transition-state theory on HSE06-D3(BJ)//r2SCAN+rVV10 run on a-HfO2 with a surface OH coverage of 6.7 per nm², reaction O-H* + MoCl5 → O-MoCl4* + HCl at a full inhibitor layer of acetylacetone (enol) (bound by Hacac + OH* → C5H7O2* + H2O; 3.3 per nm²), supercell area 1.19 nm², p_gas = 10 Pa (remark: not checked against measurements; an electron may have moved between the precursor and the surface; from a constrained structure, not a true saddle; its electronic state is in doubt; one patch of a glass that a learned potential made; the adsorbed precursor is ionized, so this holds only at about one per cell; with estimated vibrations) finished: Arrhenius activation energy of the reaction from the adsorbed state (400 °C) = 0.72 eV, log10 of the rate constant of the reaction from the adsorbed state in s⁻¹ (400 °C) = 5.1